Within vdW-DF-cx, TiSe3 in P21/m is found to have a density of 4.89 g/cm³, an energy above competing phases of 107 meV/atom and a states at Fermi level of 0.43 per eV per atom.
Within PBEsol, BaTiN2 in P4/nmm is found to have a density of 5.69 g/cm³.
Within PBEsol, Hg₂CuEr in F-43m is found to have a density of 13.61 g/cm³ and a states at Fermi level of 0.34 per eV per atom.
Re2P in Pnma was studied in r2SCAN, where its density equals 16.37 g/cm³, its energy above competing phases equals -54 meV/atom, its cohesive energy equals 6.46 eV/atom and its states at Fermi level equals 0.42 per eV per atom. When it is measured, the density is 16.4 g/cm³ (X-ray).
GeClF3 in R3m was studied in r2SCAN+rVV10, where its density equals 2.82 g/cm³, its energy above competing phases equals 38 meV/atom and its cohesive energy equals 3.79 eV/atom.
MnNi₂KO₆ in R-3 was studied in r2SCAN+U, where its density equals 3.82 g/cm³ and its energy above competing phases equals 0 meV/atom.
Within r2SCAN, diboron trioxide-II is found to have a density of 3.10 g/cm³, an energy above competing phases of 11 meV/atom and a cohesive energy of 6.71 eV/atom. Measurements on B2O3 (Cmc21) find a density of 3.11 g/cm³ (B2O3-II). Measurements on B2O3 (phase not stated) find a cohesive energy of 6.467 eV per atom (heats of formation).
vacancy-ordered double perovskite Cs2HfBr6 in Fm-3m was studied in r2SCAN+rVV10, where its density equals 4.92 g/cm³, its energy above competing phases equals -103 meV/atom and its cohesive energy equals 3.83 eV/atom.
Within r2SCAN+rVV10, NbTiS₄ in C2/m is found to have a density of 3.85 g/cm³, an energy above competing phases of 24 meV/atom, a cohesive energy of 5.35 eV/atom and a states at Fermi level of 0.39 per eV per atom.
CaBeH4 in I41/a was studied in r2SCAN, where its density equals 1.58 g/cm³, its energy above competing phases equals 39 meV/atom and its cohesive energy equals 2.96 eV/atom.
Within r2SCAN, PbCuY in P6₃mc is found to have a density of 8.89 g/cm³, an energy above competing phases of 21 meV/atom, a cohesive energy of 4.12 eV/atom and a states at Fermi level of 0.12 per eV per atom.
Ca4PtO6 in C2/m was studied in r2SCAN, where its density equals 4.83 g/cm³ and its cohesive energy equals 5.38 eV/atom.
Bi₂NiEr in P4/nmm was studied in r2SCAN, where its density equals 11.35 g/cm³, its energy above competing phases equals 105 meV/atom and its states at Fermi level equals 0.55 per eV per atom.
Within PBEsol, beryllium aluminium silicate (Be₃Al₂Si₆O₁₈) in P6/mcc is found to have a density of 2.61 g/cm³. Experimentally, Be3Al2Si6O18 (P6/mcc) has a density of 2.7 g/cm³ (beryl).
Within r2SCAN, Rh₆SiAsP in I4mm is found to have a density of 9.52 g/cm³, a cohesive energy of 5.55 eV/atom and a states at Fermi level of 0.416 per eV per atom.
Within r2SCAN+rVV10, niobium oxide trifluoride (NbOF₃) in R32 is found to have a density of 3.33 g/cm³ and a cohesive energy of 5.69 eV/atom.
Within r2SCAN, wurtzite aluminium nitride in P6₃mc is found to have a density of 3.27 g/cm³, an energy above competing phases of -1623 meV/atom and a cohesive energy of 5.82 eV/atom. Experiment gives it a density of 3.26 g/cm³ (wurtzite, 300 K) and a cohesive energy of 5.76 eV per atom (heats of formation).
RhLaGe in Pnma was studied in r2SCAN, where its density equals 8.52 g/cm³, its energy above competing phases equals 31 meV/atom, its cohesive energy equals 5.37 eV/atom and its states at Fermi level equals 0.31 per eV per atom.
Within PBE, In₈Pt₃ in Cmmm is found to have a density of 9.66 g/cm³, an energy above competing phases of 32 meV/atom, a cohesive energy of 3.55 eV/atom and a states at Fermi level of 0.44 per eV per atom.
Within r2SCAN+rVV10, TlCuRh2Se4 in R3m is found to have a density of 8.01 g/cm³, an energy above competing phases of 60 meV/atom and a cohesive energy of 4.01 eV/atom.
Within r2SCAN+rVV10, AlCuSiTe₄ in I-4 is found to have a density of 5.13 g/cm³, an energy above competing phases of 5 meV/atom and a cohesive energy of 3.50 eV/atom. When AlCuSiTe4 (tetragonal) is measured, the density is 4.86 g/cm³ (calculated from X-ray cell).
Ga₅Hg₂Cu₅Cl₂₄ in P2 was studied in r2SCAN, where its density equals 3.41 g/cm³, its energy above competing phases equals 43 meV/atom and its cohesive energy equals 2.82 eV/atom.
Within r2SCAN, K3Bi4Te8 in R-3m is found to have a density of 5.60 g/cm³, an energy above competing phases of 51 meV/atom, a cohesive energy of 2.57 eV/atom and a states at Fermi level of 0.66 per eV per atom.
Within r2SCAN, Ni₂Sc in Fd-3m is found to have a density of 6.71 g/cm³, an energy above competing phases of -65 meV/atom, a cohesive energy of 4.93 eV/atom and a states at Fermi level of 0.63 per eV per atom.
RuLaP in P4/nmm was studied in r2SCAN+rVV10, where its density equals 6.93 g/cm³, its energy above competing phases equals 110 meV/atom, its cohesive energy equals 5.93 eV/atom and its states at Fermi level equals 0.09 per eV per atom.
CsPbF3 in R3c was studied in r2SCAN, where its density equals 5.97 g/cm³, its energy above competing phases equals -15 meV/atom and its cohesive energy equals 3.93 eV/atom. In the lab, CsPbF3 (Pm-3m) shows a density of 6 g/cm³.
NiMgTb in Cmcm was studied in PBEsol, where its density equals 6.49 g/cm³ and its states at Fermi level equals 0.70 per eV per atom.
ZrScN₂ in R-3m was studied in r2SCAN, where its density equals 5.82 g/cm³, its energy above competing phases equals 11 meV/atom, its cohesive energy equals 6.92 eV/atom and its states at Fermi level equals 0.24 per eV per atom.
Within r2SCAN, actinium oxybromide (AcOBr) in P4/nmm is found to have a density of 7.61 g/cm³, an energy above competing phases of -189 meV/atom and a cohesive energy of 5.87 eV/atom. Measurements on it find a density of 7.9 g/cm³ (tetragonal, 298 K).
Within r2SCAN, PdGdSb in P6₃mc is found to have a density of 9.32 g/cm³, an energy above competing phases of 43 meV/atom, a cohesive energy of 4.71 eV/atom and a states at Fermi level of 0.10 per eV per atom.
Within r2SCAN, M'-type yttrium orthotantalate is found to have a density of 7.52 g/cm³, an energy above competing phases of -65 meV/atom and a cohesive energy of 7.44 eV/atom. When YTaO4 (M' monoclinic, P2/c) is measured, the density is 7.55 g/cm³ (lightly doped phosphor).
Within r2SCAN+rVV10, GaRuAc₂ in Amm2 is found to have a density of 9.32 g/cm³, an energy above competing phases of 33 meV/atom, a cohesive energy of 4.69 eV/atom and a states at Fermi level of 0.85 per eV per atom.